Task: estimate the r2SCAN+SOC result for ε-OTi.
Answer: theoretical band gap 0.00 eV

Q: What does rVV10 give for CsNa2Bi [Pmmn] (-1.5% uniaxial strain along [010])?
A: The density of states within about 0.2 eV of the Fermi level is 0.163 states/eV per atom, the energy relative to the unstrained cell is 0.299 meV/atom and the uniaxial stress, positive in tension is -0.114 GPa.

Q: What does PET-OMAD-S (machine-learned potential) give for Ti2HfCN2 [I4/mmm]?
A: The formation energy is -1.60 eV per atom.

Task: estimate the hybrid DFT (HSE06) result for Ag3Ru5 [Amm2, orthorhombic] (using the Ru5Rh3 cell parameters).
Answer: theoretical band gap 0.00 eV

Task: estimate the DFT-PBEsol result for Ge4MgO12Zn3 [C2, monoclinic].
Answer: formation energy -1.75 eV per atom

Q: What does DFT-PBEsol give for Cl4ORbV [C2, monoclinic]?
A: The formation energy is -1.66 eV per atom.

Q: What does optB88-vdW give for pyrite-type N2Sn (remark: doubtful: it includes the strain energy of another functional's geometry)?
A: The formation energy is 0.14 eV per atom.

Q: What does SG4 give for As4CdIn2Pb [I-42m, tetragonal]?
A: The volume is 28.8 Å³ per atom.

Task: estimate the rVV10 result for Se4Sn3Te2 [P-3m1, trigonal].
Answer: lowest optical phonon at the zone centre (negative if imaginary) 19.19 cm⁻¹

Task: estimate the DFT-PBEsol result for ordered Cs0.25K0.75Cl [Cmmm, orthorhombic].
Answer: electron effective mass 0.43 electron masses

Task: estimate the DFT-PBEsol result for AgAlS2 [P3m1, trigonal] (-3% (0001) biaxial strain) (remark: without LO-TO splitting).
Answer: highest zone-center phonon 474 cm⁻¹

Task: estimate the DFT (r2SCAN) result for AlAs4BGa2 [P-42m, tetragonal].
Answer: transverse speed of sound in a polycrystal 3.414 km/s and elastic Debye temperature 412.3 K

Task: estimate the OFR2 result for Co4RhZr [F-43m, cubic].
Answer: magnetic moment 1.09 μB per atom

Q: What does PET-OMat-S+D3(BJ) (machine-learned potential) give for LiOsPbTa [F-43m, cubic]?
A: The volume is 16.2 Å³ per atom.

Task: estimate the PET-MAD-S 1.6 (machine-learned potential) result for AlIn4P4Sb [R3m, rhombohedral].
Answer: elastic constant C44 25.06 GPa, Poisson's ratio (Hill average) 0.303, Vickers hardness (empirical estimate) 4.219 GPa, longitudinal speed of sound in a polycrystal 4.623 km/s, transverse speed of sound in a polycrystal 2.456 km/s and elastic Debye temperature 274.9 K

Q: What does DFT (r2SCAN) give for In7NAs6 [R3m]?
A: The density is 5.660 g/cm³, the mean distance to the nearest neighbour is 2.538 Å, the lattice constant a is 4.218 Å, the lattice constant c is 72.38 Å and the mean distance from the As site to its 4 nearest neighbours is 2.618 Å.